Calculated properties

HSE run on Ag4Cu (space group I4/mmm), neutral Ag-on-Cu antisite, 25-atom cell finished: density of states within about 0.4 eV of the Fermi energy = 0.222 states/eV per atom
r²SCAN run on Al5Mn (space group P21/m), substitutional Sn impurity at the Al site (site 4 of 4), 1/30 substitution finished: cell length a = 3.176 Å, b = 8.350 Å, cell length c = 6.968 Å, average distance from the dopant site to its 2 nearest neighbors = 2.608 Å, atomic volume change ΔΩ/Ω_0 = 1.614 %
HISS run on CGe6Si6Sn (space group Cm) finished: density of states within about 0.4 eV of the Fermi energy = 0.033 states/eV per atom
rev-vdW-DF2 run on CoSiZr (space group Pnma), (100) surface, 16.0 Å thick (remark: doubtful: it includes the strain energy of another functional's geometry) finished: E_surf = 2.58 J m-2
PBEsol+SOC run on Al8Ga4La2PdPt (space group I4/mmm) finished: ΔE_f = -0.67 eV per atom
PET-OMAD-S (machine-learned potential) run on Sr2Ag2PBi (space group P3m1) finished: Hill-averaged shear modulus G_H = 26.87 GPa, VRH-averaged elastic modulus E = 67.12 GPa, second-order elastic constant C11 = 108.7 GPa, second-order elastic constant C12 = 45.07 GPa, second-order elastic constant C13 = 23.55 GPa, second-order elastic constant C33 = 46.01 GPa
r²SCAN run on Ge6Nb2Ta (space group C222) finished: cell length a = 4.974 Å, b = 8.618 Å, cell length c = 6.768 Å
r²SCAN+SOC run on Cu5Ni5Sc2 (space group Pmmm), substitutional La impurity at the Sc site (next to 10 Cu and 8 Ni), 1/4 substitution finished: density of states within about 0.4 eV of the Fermi energy = 0.654 states/eV per atom
HISS run on IrPt, film, in (001) orientation,, thickness ~8 Å, Ni replacing the outermost Ir atoms finished: workfunction = 5.18 eV
GGA-PBEsol run on Co3Fe2 (space group I4/mmm) finished: cell length a = 2.792 Å, cell length c = 13.97 Å
GGA-PBEsol run on Co4Fe5Ni (space group P4/m) finished: density of states within about 0.4 eV of the Fermi energy = 1.000 states/eV per atom, spin polarization near the Fermi level = -68.56 %, maximum spin magnetic moment on a single atom = 2.688 μB
HSE run on BeHgS2 (space group I-42d), (110) surface, 3.8 Å thick finished: E_surf = 0.28 J m-2